DFT results

With DFT-r2SCAN, we obtain for interstitial B in wadsleyite (Mg2SiO4) (space group Imma) a V(host + one B atom) − V(host) of 20.6 Å³ and a change in total magnetization of the cell upon insertion of one B atom of 1 μB.
Calculations on Nb$_{2}$PdTe$_{6}$ (space group C2/m) with r2SCAN+rVV10 yield a modulus of rigidity (G) of 17 GPa and a Young's modulus of 43 GPa.
With DFT-HSE06, we obtain for Mg3Nb6O11 (space group P-3m1) a calculated smallest direct band-gap energy E$_{g}$,dir of 1.68 eV.
Calculations on FeNi$_{12}$Sn$_{3}$ (space group P4/mmm) with DFT-r2SCAN yield a formation enthalpy of -0.12 eV/atom.
With DFT-r2SCAN, we obtain for a (010)-oriented In$_{3}$SiCN$_{3}$ surface (space group Pm) an ionization potential (IP) of 4.28 eV.
Calculations on the (100) surface of Sc3InS (space group Pnma) with r2SCAN+rVV10 yield a γ$_{surf}$ of 1.36 J/m².
With DFT-HSE06, we obtain for NdCuS$_{2}$ (space group P2$_{1}$/c) a formation enthalpy of -1.60 eV/atom.
With HSEsol, we obtain for Mg$_{8}$Hg$_{3}$RuS$_{12}$ (space group P1) an average volume per atom of 22.9 Å³ per atom.
Calculations on interstitial Rb in Ti3W2O12 (space group Pbcn) with r2SCAN, against HSE06's band edges yield an E$_{C}$ − E$_{D}$ of 0.27 eV and a depth of the deepest CTL from the closest band edge of 0.27 eV.
Calculations on ScTiSn (space group P4/nmm) with DFT-r2SCAN yield an elongation of the crystal's equilibrium form of 1, a Wulff shape flatness of 1.492, an average surface energy γ$_{avg}$ of the Wulff particle of 1.11 J/m², an energy of formation for a particle 5 nanometres in size of -0.380 eV/atom and a Wadell sphericity of the Wulff polyhedron of 0.87.
With DFT-r2SCAN, we obtain for the (0001) surface of Ca3Ni2In3 (space group P-62m) (no spin) a γ$_{surf}$ of 0.88 J/m².
Calculations on CdSiP$_{2}$ (space group I$\bar{4}$2d) with HSE06 with spin-orbit coupling where it matters, averaged at 300 K, over all directions yield an average effective mass of holes with the HSE06 hybrid functional of 0.45 mₑ. Measurements on it find a hole mass of 0.7 m_e (chalcopyrite).
Calculations on FeGeSbO$_{6}$ (space group P$\bar{3}$1c) with r2SCAN+U yield a modulus of rigidity (G) of 104 GPa and a Young's modulus of 264 GPa.
With DFT-r2SCAN, we obtain for a neutral Pd-site vacancy in Ca$_{2}$PdAl$_{3}$ (space group Cm) (under palladium-rich conditions) a defect formation enthalpy ΔH$_{f}$ of 2.55 eV.
Calculations on the (010) surface of Tb2Ir2Hg (space group C2/c) with DFT-PBEsol yield an E$_{vac}$ − E$_{F}$ of 3.70 eV.
With DFT-r2SCAN, we obtain for LaAu (space group Cmcm) a calculated E$_{gap}$ of 0.00 eV.